RPBE//rev-vdW-DF2 run on cyclo[C(CH₂)CHCHCHCH]* + O* → cyclo[C(CH)CHCHCHCH]* + OH* on Ru(0001) (remark: not checked against measurements) finished: reaction energy (each species adsorbed separately) = 0.98 eV
HSE06-D3(BJ)//r²SCAN+rVV10 run on amorphous Al2O3 with 7.2 OH per nm², reaction O-[C3H9Si]* + MoOF4 → O-MoOF3* + [C3H9Si]F at a full inhibitor layer of (dimethylamino)trimethylsilane (bound by SiMe3(NMe2) + H* → SiC3H9* + C2H7N; 2.7 per nm²), 1.11 nm² cell (remark: not checked against measurements; one patch of a glass that a learned potential made; the slab has a lower form) finished: reaction energy (from the separated reactants to the adsorbed products) = -1.40 eV, reaction energy (from the separated reactants to the separated products) = -0.99 eV